First-principles data

- moissanite-6H (carborundum), initial structure: P63mc, variant 1: GFN1-xTB (tight binding) total-energy difference E − E_P3m1 -3.73 meV atom⁻¹